Simulation summary

| Formula | Symmetry | System | Theory | Remark | Result |
|---|---|---|---|---|---|
| amorphous InGaZnO4 with 6.9 OH per nm² | - | N atom (bonded to 2 C and Ga; accepting an H bond from O) of intact adsorbed Ga(NMe2)3, coverage 0.86 per nm² | HSE06 ΔSCF on r2SCAN+rVV10 geometries | not checked against measurements; one small patch, and a learned potential made the glass; the surface is metastable, as it has a lower form; a bond of the surface opens | core-level N 1s binding-energy shift (relative to N bonded to 2 C and Ga in gaseous Ga(NMe2)3) -0.15 eV |
| polar orthorhombic (Pca21) HfO2 with Na on 6.25% of the cation sites and compensating vacancies on 4.69% of the O sites | - | stress-free, one quasi-random Hf30Na2O61 cell, single domain, axis 1 the long one and 3 along the polarization as counted from fluorite | r2SCAN+rVV10 | not checked against measurements; functionals disagree widely | e33 0.06 C/m2 |
| hydroxylated hexagonal La2O3(0001) (10.0 OH/nm²) | - | surface O atom (bonded to O and 5 La; 3.5 Å below the adsorbate-free surface's top heavy atom) beside reacted ClF3 (split into ClF2 (on La) and F (on La)), adsorption density 0.83 nm⁻² | r2SCAN on r2SCAN+rVV10 geometries | one of several forms of this termination; the surface is metastable, as it has a lower form; other products may be lower | O Bader charge (ground state) -0.78 e |
| H_i in a-In-Zn-O (In:Zn = 2:1) | - | S3 (168-atom structural model) | r2SCAN + transition-state theory | a learned potential made the glass; not checked against measurements | ratio of proton to deuteron diffusivity at 100 °C 1.1; ratio of proton to deuteron diffusivity at 200 °C 1.1; ratio of proton to deuteron diffusivity at 300 °C 1.1; ratio of proton to deuteron diffusivity at 400 °C 1.2 |
| wurtzite zinc(II) oxide | - | Cr_Zn, charge state +1, 3 unpaired electrons, free-carrier scattering neglected, defect concentration 1 × 10²⁰ cm⁻³, directionally averaged | HSE06 (partly with r2SCAN force constants) + T-matrix and Boltzmann transport | the same calculation in r2SCAN missed its lab check on dopants that give free carriers; the defect's scattering is probably a little low; leaves out scattering by the defect's spin or reorientation | relative reduction in κph (300 K) 30 %; Δ(1/κ) at 300 K 8.0 m K/kW |
| dried amorphous SiO2, with strained, exposed Si and 1.4 free OH per nm² | - | C atom (in C5H13AlO; bonded to 3 H and Al; one of 2 alike) of reacted AlMe2(OiPr) (inserted into a surface Si-O bond), coverage 0.69 per nm² | r2SCAN ΔSCF on r2SCAN+rVV10 geometries | not checked against measurements; one small patch, and a learned potential made the glass; the surface is metastable, as it has a lower form; other products may be lower | initial-state part of the C 1s shift (relative to C bonded to 3 H and Al in gaseous AlMe2(OiPr)) 0.18 eV |
| amorphous Al2O3 on β-Ga2O3(-201) | - | O atom (bonded to 2 Al at 1.82 to 1.90 Å and 2 Ga at 2.17 to 2.20 Å; 5.0 Å from the defect's centre; 1.2 Å into the amorphous Al2O3 from the interface) at interstitial H (charge +1; 0.5 Å into the amorphous Al2O3 from the interface) in a stack | PBEsol ΔSCF on HSE06 geometries | atoms' shifts narrowly missed their lab check; one small model of the interface; the glass has partly ordered; includes this model's interface dipole | total O 1s core-level shift referenced to the mean line of defect-free β-Ga2O3 0.52 eV; initial-state part of the O 1s shift (relative to the mean line inside the β-Ga2O3 without the defect) 0.16 eV; final-state (screening) part of the O 1s shift (relative to the mean line inside the β-Ga2O3 without the defect) 0.36 eV |
| surface step CH3C(O)CHC(CH2)O* + O* → CH2C(O)CHC(CH2)O* + OH* on the (100) face of iridium | - | - | rev-vdW-DF2 | this method missed its lab check | barrier height from the separately adsorbed reactants 0.89 eV |
| Al_Ga near the pseudomorphic Al0.25Ga0.75N/GaN(0001) heterointerface | - | 4.2 Å into the GaN from interface 2 (N-face (000-1) GaN against Al0.25Ga0.75N), site bonded to 4 N | HSE | one site in one model | total spin magnetic moment (q = 0) 0.00 Bohr magnetons; closest-neighbor bond length of the Al atom, to N, charge state 0 1.894 Å; IAO charge of the Al atom, charge state 0 1.08 e |
| antipolar orthorhombic Pbca Hf0.5Zr0.5O2 with a gadolinium cation fraction of 12.5% and a compensating oxygen-vacancy concentration of 3.12% of O sites | - | epitaxially strained to the (001) plane of the polar phase at +2% biaxial strain, in its own lowest-energy orientation, single Hf14Zr14Gd4O62 SQS | HSE06 on r2SCAN+rVV10 geometries | not checked against measurements; 4f levels left out | calculated electronic band gap (counting any defect levels) 5.32 eV |
| the reaction AlH(CH3)2* → AlH(CH3)* + CH3* on Al-terminated γ-TiAl(110) precovered with 7.3 I per nm² | - | 1.37 nm² cell | RPBE//rev-vdW-DF2 | the layer has a lower arrangement that the search missed; the barrier may be too high, as the path starts above the reactants' lowest state; the surface itself rearranges; counts from the reactant's rearranged layer; the top may be too high, as its layer is in a higher form than the reactant's; the search may have missed a lower arrangement of the layer; may include a further rebuilding of the surface; no saddle was found on the path; it binds differently on the clean surface; the clean surface's value is doubtful | E_top − E_top(clean surface) for the proposed reaction path, both vs. gas phase 2.02 eV |
| gas-phase dissociation Me2S2⁺ → SMe⁺ (rearranged) + SMe | - | parent molecule: dimethyl disulfide | ωB97M-V//ωB97X-D3(BJ) | not checked against measurements | E_diss at 0 K 2.60 eV |
| tetragonal (P42/nmc) Hf0.5Zr0.5O2 with S on 1.56% of the anion sites | - | stress-free, one quasi-random Hf16Zr16O63S cell | DFT-LDA | the same calculation in r2SCAN+rVV10 missed its lab check | relative energy (polar Pca2_1 phase = 0) 54.5 meV per formula unit |
| a single Cu adatom on bare Ge(100), with buckled dimers (p(2×2)) | - | unreacted with the surface | rev-vdW-DF2 | the same calculation in r2SCAN+rVV10 missed its lab check; an atom lies within the surface | adatom adsorption energy vs. free atom, sign chosen so that positive means bound 3.08 eV |
| reaction Ru(PhEt)(chd)* → Ru(cyclo[CH2CHCHCHCHCH])(PhEt)* + H* on Ru(10-15) precovered with 11.8 H per nm² | - | 1.69 nm² cell, PhEt: ethylbenzene, chd: 1,3-cyclohexadiene | rev-vdW-DF2 | this method missed its lab check on clean surfaces' barriers; the barrier may be too low, as DFT didn't follow the whole path; any barrier to entering the layer is left out | apparent activation energy relative to the gas-phase reactant -3.46 eV |
| cubic BAs | F-43m | Pd on B's site | HSE | - | max. stable charge state q 1 e; lowest stable charge state q -1 e |